Calculated properties

crystal	space group	case	functional	remark	result
Ba2GeSe	Cmcm	-	r2SCAN+rVV10	-	total magnetic moment per atom 0.0 Bohr magnetons per atom
Mg4Zn11BeS16	I-42m	(100) surface	r2SCAN meta-GGA	-	γ_surf 0.9 J/m2
Cs2Mo4O13	P-1	-	r2SCAN meta-GGA	-	ε∞ (r2SCAN) 3.43
thortveitite-type indium germanate	-	neutral oxygen vacancy, O-rich	r2SCAN meta-GGA	-	energy of formation 3.1 eV
211 MAX phase Nb2AlC	-	(10-10) surface plane	r2SCAN meta-GGA	-	γ_surf 2.2 J/m2
Sc2Zn3Si	Pmc21	(011) surface plane	RPBE	on the first side of (011), next to Sc, Si and Zn	dissociative chemisorption energy of N2 with fragments on neighbouring sites at the RPBE level -2.31 eV
Zn2TaN3	P63mc	-	r2SCAN meta-GGA	-	total magnetic moment per atom 0.0 Bohr magnetons per atom
LaLuO3	Pnma	(001) surface	r2SCAN meta-GGA	-	γ_surf 1.3 J/m2